Calculated properties

## gaseous Nb(OEt), name: ethoxoniobium
ωB97M-V//ωB97X-D3(BJ) results
remark: not checked against measurements
vertical ionization potential: 6.40 eV
adiabatic ionisation energy: 5.98 eV
vertical electron affinity: 0.66 eV
adiabatic electron affinity EA_ad: 0.71 eV
negative-ion vertical detachment energy: 0.73 eV

## gaseous GaMe2(Me-amd), name: (N,N'-dimethylacetamidinato)dimethylgallium
PBE0-D3(BJ)//ωB97X-D3(BJ) results
remark: not checked against measurements
vertical ionization potential: 7.56 eV
adiabatic ionisation energy: 7.25 eV

## gaseous ScF2, name: scandium difluoride
PBE0-D3(BJ)//ωB97X-D3(BJ) results
remark: not checked against measurements
vertical ionization potential: 7.20 eV
vertical electron affinity: 1.02 eV
adiabatic electron affinity EA_ad: 1.03 eV
negative-ion vertical detachment energy: 1.09 eV

## gaseous SnH2Br2, name: dibromodihydridotin
CCSD(T)//ωB97X-D3(BJ) results
remark: not checked against measurements
vertical ionization potential: 10.64 eV
adiabatic ionisation energy: 10.02 eV
vertical electron affinity: 0.07 eV
adiabatic electron affinity EA_ad: 1.51 eV
negative-ion vertical detachment energy: 2.97 eV

## gaseous GaBr3(SMe2), name: tribromo(dimethyl sulfide)gallium
ωB97M-V//ωB97X-D3(BJ) results
remark: not checked against measurements
vertical ionization potential: 10.06 eV
adiabatic ionisation energy: 9.32 eV
adiabatic electron affinity for forming the anion as weakly bound fragments: 1.21 eV
VDE of the anion (dissociated into weakly bound fragments): 3.42 eV

## gaseous VOF2, name: difluorooxovanadium
r2SCAN-D4//ωB97X-D3(BJ) results
remark: not checked against measurements
vertical ionization potential: 10.39 eV
adiabatic ionisation energy: 10.02 eV
vertical electron affinity: 1.52 eV
adiabatic electron affinity EA_ad: 1.93 eV
negative-ion vertical detachment energy: 2.39 eV

## gaseous AlMe(dmae), name: (2-dimethylaminoethoxo)(methyl)aluminium
ωB97M-V//ωB97X-D3(BJ) results
remark: not checked against measurements
vertical ionization potential: 5.84 eV
adiabatic ionisation energy: 4.72 eV
vertical electron affinity: 0.01 eV
adiabatic electron affinity EA_ad: 0.46 eV
negative-ion vertical detachment energy: 0.79 eV

## gaseous MoCpF, name: (cyclopentadienyl)fluoromolybdenum
ωB97M-V//ωB97X-D3(BJ) results
remark: not checked against measurements
vertical ionization potential: 6.82 eV
adiabatic ionisation energy: 6.69 eV
vertical electron affinity: 0.45 eV
adiabatic electron affinity EA_ad: 0.54 eV
negative-ion vertical detachment energy: 0.53 eV

## gaseous Hf(MeCp)Me, name: methyl(methylcyclopentadienyl)hafnium
r2SCAN-D4//ωB97X-D3(BJ) results
remark: not checked against measurements
vertical ionization potential: 6.38 eV
adiabatic ionisation energy: 5.78 eV
vertical electron affinity: 0.41 eV
adiabatic electron affinity EA_ad: 0.46 eV
negative-ion vertical detachment energy: 0.43 eV

## gaseous Mo(cod)(CO)4, name: tetracarbonyl(1,5-cyclooctadiene)molybdenum
ωB97M-V//ωB97X-D3(BJ) results
remark: not checked against measurements
vertical ionization potential: 7.10 eV
adiabatic electron affinity EA_ad: 0.05 eV
negative-ion vertical detachment energy: 0.99 eV

## gaseous 1,2,4,5-C6H2F4, name: 1,2,4,5-tetrafluorobenzene
B2GP-PLYP-D3(BJ)//ωB97X-D3(BJ) results
vertical ionization potential: 9.60 eV
adiabatic ionisation energy: 9.24 eV

## gaseous GeCl2(PMe3), name: dichloro(trimethylphosphine)germanium
PBE0-D3(BJ)//ωB97X-D3(BJ) results
remark: not checked against measurements
vertical ionization potential: 8.21 eV
adiabatic ionisation energy: 7.63 eV
adiabatic electron affinity EA_ad: 0.59 eV
negative-ion vertical detachment energy: 2.19 eV

## gaseous TeO2Cl, name: chlorodioxotellurium
ωB97M-V//ωB97X-D3(BJ) results
remark: not checked against measurements
vertical ionization potential: 10.69 eV
adiabatic ionization energy (rearranged cation): 9.42 eV
vertical electron affinity: 4.09 eV
negative-ion vertical detachment energy: 4.66 eV

## gaseous Zn(iPr)2, name: diisopropylzinc
PBE0-D3(BJ)//ωB97X-D3(BJ) results
vertical ionization potential: 7.88 eV

## gaseous MgCl(OMe), name: chloro(methoxo)magnesium
PBE0-D3(BJ)//ωB97X-D3(BJ) results
remark: not checked against measurements
vertical ionization potential: 9.74 eV
adiabatic ionisation energy: 9.32 eV
vertical electron affinity: 0.29 eV
adiabatic electron affinity EA_ad: 0.82 eV
negative-ion vertical detachment energy: 1.68 eV

## gaseous BCl2(O2CH), name: dichloro(formato)borane
r2SCAN-D4//ωB97X-D3(BJ) results
remark: not checked against measurements
vertical ionization potential: 10.80 eV
adiabatic ionisation energy: 10.20 eV
adiabatic electron affinity EA_ad: 0.91 eV
negative-ion vertical detachment energy: 2.63 eV

## gaseous Al(EtCp), name: (ethylcyclopentadienyl)aluminium
r2SCAN-D4//ωB97X-D3(BJ) results
remark: not checked against measurements
vertical ionization potential: 7.50 eV
adiabatic ionisation energy: 7.15 eV

## gaseous SiF3(NHtBu), name: (tert-butylamino)trifluorosilane
B2GP-PLYP-D3(BJ)//ωB97X-D3(BJ) results
remark: not checked against measurements
vertical ionization potential: 9.85 eV
adiabatic ionisation energy: 9.21 eV

## gaseous SiMe3, name: trimethylsilyl radical
PBE0-D3(BJ)//ωB97X-D3(BJ) results
remark: not checked against measurements
vertical ionization potential: 7.30 eV
adiabatic ionisation energy: 6.24 eV
vertical electron affinity: 0.17 eV
negative-ion vertical detachment energy: 1.26 eV

## gaseous Y(iPr-fmd)2, name: bis(N,N'-diisopropylformamidinato)yttrium
r2SCAN-D4//ωB97X-D3(BJ) results
remark: not checked against measurements
vertical ionization potential: 4.49 eV
adiabatic ionisation energy: 4.05 eV

## gaseous Si(CH2tBu)(OMe)3, name: trimethoxy(neopentyl)silane
ωB97M-V//ωB97X-D3(BJ) results
remark: not checked against measurements
vertical ionization potential: 9.81 eV
adiabatic ionisation energy: 8.86 eV

## gaseous MoH(CO)4, name: tetracarbonylhydridomolybdenum
r2SCAN-D4//ωB97X-D3(BJ) results
remark: not checked against measurements
vertical ionization potential: 8.19 eV
adiabatic ionisation energy: 7.48 eV
vertical electron affinity: 2.18 eV
adiabatic electron affinity EA_ad: 3.06 eV
negative-ion vertical detachment energy: 3.32 eV

## gaseous La(OH), name: hydroxolanthanum
B2GP-PLYP-D3(BJ)//ωB97X-D3(BJ) results
remark: not checked against measurements; not a one-electron transition, so may not be a spectrum's first strong band
vertical ionization potential: 5.44 eV

## gaseous RhCl2, name: rhodium dichloride
r2SCAN-D4//ωB97X-D3(BJ) results
remark: not checked against measurements
vertical ionization potential: 9.66 eV
vertical electron affinity: 3.10 eV
adiabatic electron affinity EA_ad: 3.18 eV
negative-ion vertical detachment energy: 3.31 eV